[HSE06-D3(BJ)//r2SCAN+rVV10] five-coordinate site of α-AlF3(01-12), reaction Al* + 3 F* + 3 HI(g) → Al vacancy + AlI3(g) + 3 HF(g) at a top Al atom (originally bonded to 5 F), 1.92 nm² cell (remark: r2SCAN+rVV10 missed its lab check on which materials etch): overall reaction energy per atom removed = 5.79 eV
[PBEsol on HSE06 geometries] Si, complex formed by C on a lattice site and an interstitial F atom, charge 0, spin 1/2, about Cs symmetry (remark: this charge is never the stable one; probably depends on the cell's size): total carbon spin population = 0.03 electrons, total fluorine spin population = 0.01 electrons, total silicon spin population = 0.96 electrons
[RPBE on rescaled r2SCAN geometries] ZrC (Fm-3m), neutral Zr vacancy, reconstructed, with host C displaced off the lattice sites, removed Zr referred to the pure element (remark: not checked against measurements): ΔEf = 7.05 eV
[optB88-vdW//rev-vdW-DF2] reaction WOF4(g) + 5 SiH3N(CH3)2(g) → WSi2(s) + 5 CH3NCH2(g) + 2 SiF2(g) + SiO(g) + 10 H2(g) (remark: this method missed its lab check, putting depositions too far uphill): reaction energy from total electronic energies = 7.78 eV, thermodynamic driving force as ΔG of reaction at 200 °C, each gas at 1 bar = -0.84 eV, thermodynamic driving force as ΔG of reaction at 300 °C, each gas at 1 bar = -2.37 eV, thermodynamic driving force as ΔG of reaction at 400 °C, each gas at 1 bar = -3.90 eV
[r2SCAN+rVV10//rev-vdW-DF2] reaction CH3OH* + F* → CH3O* + HF* on the Ir(111) surface (remark: the same calculation in rev-vdW-DF2 missed its lab check; a lower minimum lies just before the saddle; the top lies below the separated reactants or products): E_act vs. separately adsorbed reactants = 0.30 eV
[optB88-vdW//rev-vdW-DF2] SiBr2(ads) → SiBr(ads) + Br(ads) on hexagonal MoSi2(10-11) (Si termination) (remark: the same calculation in rev-vdW-DF2 missed its lab check): forward activation barrier from the adsorbed reactant = 0.25 eV, apparent activation energy relative to the gas-phase reactant = -2.18 eV
[r2SCAN+rVV10//rev-vdW-DF2] the reaction MoF6* + B* → MoF5* + BF* on Mo(110) precovered with 23.2 B per nm², 1.12 nm² cell (remark: the same calculation in rev-vdW-DF2 missed its lab check on clean surfaces' barriers; only an estimate, as no saddle converged; the top lies below the separated reactants or products): E_act vs. separately adsorbed reactants = -0.24 eV
[harmonic transition-state theory on RPBE//rev-vdW-DF2] the reaction WOI4* → WOI3* + I* on W(110) (remark: a reactant or product has no intact minimum): 300 °C reverse rate constant per site at unit coverages, log10(k/s⁻¹) = 5.7